DFT results

With DFT (PBEsol), we obtain for trigonal BaSi2 (P-3m1) a lowest ω_opt(Γ) (< 0 if imaginary) of 144.3 cm-1.

Calculations on AgHg2GaSe3S (Cm) with r2SCAN meta-GGA yield a mean nearest-neighbour (NN) distance of selenium for a coordination number of 4 of 2.609 Å and a mean nearest-neighbour (NN) distance of sulfur for a coordination number of 4 of 2.501 Å.